Simulation summary

LaMg2Cu [Cmcm, orthorhombic]
functional: DFT-r2SCAN
average Bader volume per La atom: 28.0 Å³
average Bader volume per Mg atom: 13.3 Å³
average Bader volume per Cu atom: 38.5 Å³

LaRhP [I41md, tetragonal]
functional: DFT-r2SCAN
elastic stiffness constant C11: 169 GPa
elastic stiffness constant C12: 91.1 GPa
elastic stiffness constant C13: 101 GPa
elastic stiffness constant C33: 201 GPa
elastic stiffness constant C44: 36.7 GPa
elastic stiffness constant C66: 43.9 GPa

La3Au4In4 [Immm]
functional: DFT-r2SCAN
ε1 at 633 nm: 0.51
Im(ε) at 633 nm: 22

Ba2PdAu3Sn4 [P-4m2, tetragonal]
functional: DFT-r2SCAN
reflectance at a wavelength of 450 nm: 46 %
reflectance at a wavelength of 550 nm: 52 %
reflectance at a wavelength of 633 nm: 55 %
reflectance at a wavelength of 650 nm: 56 %

Sr6ZnAl2 [Immm, orthorhombic]
functional: DFT-r2SCAN
DOS at EF: 0.65 per eV per atom

CsRb3Mg2Sn2 [Pm, monoclinic]
functional: DFT-r2SCAN
hole mass mh at 11 degrees from [10−1]: 0.99 m0
b-axis hole mass mh,b: 2.4 m0
hole mass mh at 13 degrees from [101]: 5.0 m0

C10H11FINO2 [P-1, triclinic]
functional: r2SCAN+rVV10
pressure derivative of the band gap: -112 meV/GPa
computed slope of Eg versus the natural logarithm of volume: 1.25 eV
computed change in the smallest direct energy gap per unit volumetric strain: 1.42 eV
B: 11.2 GPa

clinopyroxene NaCrGe2O6
functional: r2SCAN+U
elastic stiffness constant C44: 61.5 GPa
elastic stiffness constant C55: 29.8 GPa
elastic stiffness constant C66: 77.0 GPa
elastic stiffness constant C15: 28.3 GPa
elastic stiffness constant C25: 18.9 GPa
elastic stiffness constant C35: 16.4 GPa

Sr3Cu4Ga4 [I-43m, cubic]
functional: DFT-r2SCAN
ε2^inter(3 eV): 6.9
ε2^inter(5 eV): 6.4

NaCuInBr6 [C2, monoclinic]
functional: DFT-HSE06
largest absolute integrated magnetization in any Cu atomic sphere: 0.62 μB

Ba2Ag3SnSb4 [P-4m2, tetragonal]
functional: r2SCAN+rVV10
ρλ product along the least favorable axis: 382 ×10⁻¹⁶ Ω m²

Sr2Pd3GeSb4 [P-4m2, tetragonal]
functional: DFT-r2SCAN
average Bader volume per Sr atom: 20.1 Å³
average Bader volume per Pd atom: 23.2 Å³
average Bader volume per Ge atom: 22.6 Å³
average Bader volume per Sb atom: 27.5 Å³

KFeNpN3 [P-1]
functional: DFT-r2SCAN
per-atom electron population of the occupied Np(5f) states: 3.9
centre of gravity of the occupied Np 5f states with respect to the top of the valence band: -1.22 eV
per-atom electron population of the occupied N(2p) states: 3.9
centre of gravity of the occupied N 2p states with respect to the top of the valence band: -3.33 eV

MnNiAl2 [P4/mmm, tetragonal]
functional: DFT-r2SCAN
DOS at EF: 0.48 per eV per atom

Rh3VS4 [P-43m, cubic]
functional: DFT-r2SCAN
E_f: -0.62 eV/atom

NbRuB [P-62m, hexagonal]
functional: DFT-r2SCAN
spectral position of the reflectivity minimum: 510 nm
dip reflectivity R_dip: 53 %

Si2BP [I-42d, tetragonal]
functional: DFT-r2SCAN
average Si Bader charge: 2.00 e
average B Bader charge: -2.20 e
average P Bader charge: -1.81 e

ScNb3Se6 [P63/mcm, hexagonal]
functional: DFT-r2SCAN
Sc-site Vzz: -2.94 ×10²¹ V/m²
EFG asymmetry parameter η at the Sc site: 0.00
Sc NQCC (absolute value): 15.7 MHz
highest Sc NQR frequency: 3.35 MHz
Se-site Vzz: 3.37 ×10²¹ V/m²
EFG asymmetry parameter η at the Se site: 0.95

Sr2FeTaO6 [P21/c, monoclinic]
functional: r2SCAN+U
net magnetization: 0.00 μB per atom

La2PdPt3Ga4 [P-4m2]
functional: DFT-r2SCAN
computed VBM–CBM gap: 0.00 eV

BaAu4Si [Cmcm, orthorhombic]
functional: DFT-r2SCAN
computed VBM–CBM gap: 0.00 eV

AuNb(PO4)2 [C2/m, monoclinic]
functional: DFT-r2SCAN
Nb-site Vzz: 2.52 ×10²¹ V/m²
EFG asymmetry parameter η at the Nb site: 0.28
Nb NQCC (absolute value): 19.5 MHz
highest Nb NQR frequency: 3.23 MHz
P-site Vzz: -4.03 ×10²¹ V/m²
EFG asymmetry parameter η at the P site: 0.40

Sc3ZrTi2N6 [C2/m, monoclinic]
functional: DFT-r2SCAN
E_f: -2.06 eV/atom

CuMg30NiO32 [P4/mmm]
functional: r2SCAN+U
shortest Cu–O distance: 2.03 Å
shortest Mg–O distance: 2.05 Å
shortest Ni–O distance: 2.11 Å

ZrNiRuGa [F-43m]
functional: DFT-r2SCAN
DOS at EF: 0.57 per eV per atom

ZrCo4Sn6 [I-42m, tetragonal]
functional: DFT-r2SCAN
unscreened plasma frequency: 2.62 eV
rms band velocity at the Fermi level: 3.17 ×10⁵ m/s
figure of merit ρ0λ: 23.9 ×10⁻¹⁶ Ω m²
lowest free-carrier plasma energy: 2.58 eV
largest principal value of ωp: 2.70 eV
resistivity scaling figure of merit ρλ for the best axis: 21.6 ×10⁻¹⁶ Ω m²

Li2CuH3 [C2/c, monoclinic]
functional: DFT-r2SCAN
shortest Cu–H distance: 1.60 Å
shortest Li–H distance: 1.98 Å

Y3RhPt8 [R3m, rhombohedral]
functional: DFT-r2SCAN
DOS at EF: 0.76 per eV per atom

MgCrSn4 [I4/mcm, tetragonal]
functional: DFT-r2SCAN
compression modulus: 52 GPa

CdInCrS4 [Imma, orthorhombic]
functional: DFT-r2SCAN
electron density-of-states effective mass: 1.5 m0
effective conduction band density of states (300 K): 4.6e+19 cm⁻³
energy separation to the next conduction band of the same spin: 0.00 eV
effective mass (holes): 1.5 m0
effective hole mass for density of states calculations: 2.8 m0
effective density of states in the valence band at 300 K: 1.2e+20 cm⁻³

Zr3Ni4Bi2Sb2 [I-42m, tetragonal]
functional: DFT-r2SCAN
average Bader volume per Zr atom: 15.0 Å³
average Bader volume per Ni atom: 16.7 Å³
average Bader volume per Bi atom: 28.6 Å³
average Bader volume per Sb atom: 29.5 Å³

ScMg3Zn4 [I4/mmm, tetragonal]
functional: DFT-r2SCAN
unscreened free-electron (Drude) plasma energy: 5.87 eV
minimum unscreened ħω_p over polarizations: 5.80 eV
energy of the lowest-lying plasmon: 12.82 eV
localised surface plasmon Q factor (−ε1/ε2) for 633 nm light: 0.71
total solar absorptance of an opaque surface: 29 %
light transmittance τv of a 10 nm layer: 22 %